Simulation summary

r2SCAN+rVV10 run on orthorhombic CsCdNpS3 (Cmcm) finished: m_h* along c = 0.54 m0
r2SCAN meta-GGA run on orthorhombic Cu3Au2Al (Cmmm) finished: V/N = 14.0 Å3/atom
r2SCAN meta-GGA run on orthorhombic Sr2CuGe3 (Fmmm) finished: average Bader charge of Sr = 1.39 e, average Bader charge of Cu = -0.37 e, average Bader charge of Ge = -0.80 e
r2SCAN meta-GGA run on orthorhombic SrCd2 (Imma) finished: incompressibility = 36 GPa